DFT results

When the (100) surface of K2MgGeSe4 (space group I-42m) (11.9 Å film) is calculated with DFT (PBEsol), the surface energy per unit area is 0.24 J/m^2.